Simulation summary

At the DD-PBE0 on HSE06 geometries level, Mg_Zr-Si_Zr in monoclinic zirconia (charge -1, spin 1/2, about C1 symmetry, nucleus: Zr with 7 O at 2.04 to 2.30 Å, 2.15 Å from the atom with the most spin) (remark: this charge is never the stable one; the isotropic part lacks core polarization) shows an axial hyperfine parameter b of ⁹¹Zr (defined by A∥ = a + 2b) of -0.59 MHz.
At the DFT-HSE06 level, Al_Hf-H_i in HZO (HfZrO4) (Pc, No. 7) (polar orthorhombic phase, Hf and Zr in alternate (001) planes, charge -1, spin 1/2, about C1 symmetry, nucleus: Zr with 7 O at 2.06 to 2.48 Å, with the most spin) (remark: hardly checked against measurements for such a metal; this charge is never the stable one; the orbital term is left out, and may be large; the isotropic part lacks core polarization) shows an axial hyperfine parameter b of ⁹¹Zr (defined by A∥ = a + 2b) of -17.5 MHz.
At the r2SCAN on HSE06 geometries level, C_Al-Zr_Al in alpha-alumina (charge -1, spin 1/2, about C1 symmetry, nucleus: Zr with 7 O at 1.91 to 2.82 Å and 1 C at 2.24 Å, part of the defect, 2.24 Å from the atom with the most spin) (remark: this charge is never the stable one; the isotropic part lacks core polarization; in a test radical the isotropic part was over 25% off the all-electron value) shows an axial hyperfine parameter b of ⁹¹Zr (defined by A∥ = a + 2b) of -7.56 MHz.
At the PBEsol on HSE06 geometries level, Zr on Al's site next to interstitial H in wurtzite AlN (P63mc) (charge +1, spin 1/2, about Cs symmetry, nucleus: Zr with 5 N at 2.04 to 2.90 Å and 1 H at 2.09 Å, part of the defect, 2.09 Å from the atom with the most spin) (remark: this charge is never the stable one; the isotropic part lacks core polarization) shows an axial hyperfine parameter b of ⁹¹Zr (defined by A∥ = a + 2b) of -14.0 MHz.
According to r2SCAN on HSE06 geometries, P_Si-V_O in zircon-type ZrSiO4 (charge 0, spin 1/2, about Cs symmetry, nucleus: Zr with 7 O at 2.12 to 2.28 Å, 3.67 Å from the atom with the most spin) (remark: hardly checked against measurements for such a metal; the orbital term is left out, and may be large; the isotropic part lacks core polarization; in a test radical the isotropic part was over 25% off the all-electron value) has an axial hyperfine parameter b of ⁹¹Zr (defined by A∥ = a + 2b) of 6.33 MHz.
At the DFT-HSE06 level, Zr_Hf-Cu_i in baddeleyite-type hafnium oxide (charge +2, spin 1/2, about C1 symmetry, nucleus: Zr with 7 O at 2.04 to 2.26 Å, part of the defect, 3.8 Å from the atom with the most spin) (remark: hardly checked against measurements for such a metal; the isotropic part lacks core polarization) shows an axial hyperfine parameter b of ⁹¹Zr (defined by A∥ = a + 2b) of -0.73 MHz.